Calculated properties

Task: estimate the PBE+D3(BJ) result for chromium(VI) oxide in Ama2 (biaxially strained by +1.6% in the (010) plane).
Answer: maximum first-shell Cr–neighbour separation r_max 1.761 Å and lattice strain perpendicular to the (010) planes -1.654 %

Q: What does GGA-PBEsol give for MoCr2Si6 in C222 (+1% biaxial strain in the (010) plane)?
A: The maximum first-shell Cr–neighbour separation r_max is 2.611 Å and the lattice strain perpendicular to the (010) planes is -0.436 %.

Q: What does GGA-PBEsol give for Mo₅Cr₂ in Fmmm (biaxially strained by -1% in the (001) plane)?
A: The maximum first-shell Cr–neighbour separation r_max is 3.042 Å and the lattice strain perpendicular to the (001) planes is 0.982 %.

Q: What does GGA-PBEsol give for sodium chromium oxide in C2/m (biaxially strained by -3% in the (001) plane)?
A: The maximum first-shell Cr–neighbour separation r_max is 1.985 Å and the lattice strain perpendicular to the (001) planes is 1.897 %.

Task: estimate the GGA-PBEsol result for W₂MoCrC₄ in Pmm2 (biaxially strained by -1% in the (001) plane).
Answer: maximum first-shell Cr–neighbour separation r_max 2.114 Å and lattice strain perpendicular to the (001) planes 0.656 %

Q: What does GGA-PBEsol give for CrFe4 in C2/m (+2.4% uniaxial strain along [001]) (remark: doubtful)?
A: The maximum first-shell Cr–neighbour separation r_max is 2.477 Å and the average strain perpendicular to the loading direction is -0.566 %.

Q: What does GGA-PBEsol give for CuCo₂CrO₄ in C2/m (biaxially strained by +1% in the (001) plane)?
A: The maximum first-shell Cr–neighbour separation r_max is 1.893 Å and the lattice strain perpendicular to the (001) planes is -0.997 %.

Q: What does GGA-PBE give for CrTi₂TaC₄ in Cmmm (-2% [001] uniaxial strain)?
A: The maximum first-shell Cr–neighbour separation r_max is 2.135 Å and the average strain perpendicular to the loading direction is 0.425 %.

Q: What does GGA-PBEsol give for AgCrO2 in C2/m (-0.75% biaxial strain in the (010) plane)?
A: The maximum first-shell Cr–neighbour separation r_max is 1.971 Å and the lattice strain perpendicular to the (010) planes is 0.586 %.

Q: What does GGA-PBEsol give for CrFeB₈ in P2/m (+1.5% [100] uniaxial strain)?
A: The maximum first-shell Cr–neighbour separation r_max is 2.247 Å and the average strain perpendicular to the loading direction is -0.253 %.

Task: estimate the GGA-PBE result for VCrH in Cm (biaxially strained by +1.5% in the (001) plane).
Answer: maximum first-shell Cr–neighbour separation r_max 1.749 Å and lattice strain perpendicular to the (001) planes -1.380 %

Q: What does GGA-PBEsol give for Cr₂VTe₄ in C2/m (biaxially strained by -1% in the (001) plane)?
A: The maximum first-shell Cr–neighbour separation r_max is 2.963 Å and the lattice strain perpendicular to the (001) planes is 0.520 %.